DFT results

- C1 N4 Si2 (Aea2), Y at the Si position: HSE06 nearest-neighbour Y–N distance, charge state +3 2.30 Å, off-center distance of the Y dopant, charge state +3 2.03 Å, nearest-neighbour Y–N distance, charge state 0 2.18 Å, off-center distance of the Y dopant, charge state 0 0.95 Å, nearest-neighbour Y–N distance, charge state -1 2.18 Å, off-center distance of the Y dopant, charge state -1 0.63 Å